Calculations on MgCrO₄ (magnesium chromate) in #63 with DFT (r2SCAN) yield an a-axis hole effective mass of 1.2 mₑ, a b-axis hole effective mass of 2.6 mₑ and a hole eff. mass (c direction) of 8.7 mₑ.